DFT results

optB88-vdW//r2SCAN+rVV10 run on a-SiO2 slab with 4.1 surface OH per nm², reaction O-H* + TiBr4 → O-TiBr3* + HBr at a full inhibitor layer of (dimethylamino)trimethylsilane (bound by SiMe3(NMe2) + H* → SiC3H9* + C2H7N; 2.8 per nm²), lateral cell area: 1.45 nm² (remark: not checked against measurements; one patch of a glass that a learned potential made; the slab has a lower form) finished: apparent activation energy relative to the separated reactants = 1.54 eV, reaction barrier from the adsorbed state = 2.19 eV, shift of the transition-state energy by the inhibitor, inhibited less uninhibited surface, each at its best site = 1.77 eV, reaction energy to the adsorbed products, relative to the separated reactants = 0.53 eV, reaction energy from the separated reactants to the separated products = 0.85 eV
rev-vdW-DF2//r2SCAN+rVV10 run on clean (010) surface of orthorhombic NiSi (Pnma, b < a and b < c), reaction RuCp2 → C10H9Ru* + H* (by C-H scission; RuCp2 = bis(cyclopentadienyl)ruthenium), lateral cell area: 1.13 nm² (remark: r2SCAN+rVV10 missed its lab check on barriers; a higher saddle may lie on the way; crowded by its periodic images; the slab has a lower form) finished: apparent activation energy relative to the separated reactants = -0.51 eV
optB88-vdW//r2SCAN+rVV10 run on a-Al2O3 slab with 7.2 surface OH per nm², reaction O-H* + MoCl5 → O-MoCl4* + HCl at a full inhibitor layer of octylphosphonic acid (bound by OctPO3H2 → OctPO3H2*; 4.5 per nm²), lateral cell area: 1.11 nm² (remark: not checked against measurements; from a constrained structure, not a true saddle; one patch of a glass that a learned potential made; the reference layer relaxed to a lower form; the slab has a lower form) finished: apparent activation energy relative to the separated reactants = 4.61 eV, reaction barrier from the adsorbed state = 5.34 eV, shift of the transition-state energy by the inhibitor, inhibited less uninhibited surface, each at its best site = 5.84 eV
r2SCAN+rVV10 run on amorphous Si2N2O surface terminated with 1.7 NH2, 3.4 OH and 3.4 NH groups per nm², reaction N-H* + Ru(EtCp)2 → N-Ru(EtCp)* + EtCpH (Ru(EtCp)2 = bis(ethylcyclopentadienyl)ruthenium) at a full inhibitor layer of (dimethylamino)trimethylsilane (bound by SiMe3(NMe2) + H* → SiC3H9* + C2H7N; 2.5 per nm²), lateral cell area: 1.18 nm² (remark: not checked against measurements; a higher saddle may lie on the way; from a constrained structure, not a true saddle; its edge-sharing tetrahedra may be unusually reactive; one patch of a glass that a learned potential made; the slab has a lower form) finished: apparent activation energy relative to the separated reactants = 2.83 eV, reaction barrier from the adsorbed state = 3.51 eV, shift of the transition-state energy by the inhibitor, inhibited less uninhibited surface, each at its best site = 1.57 eV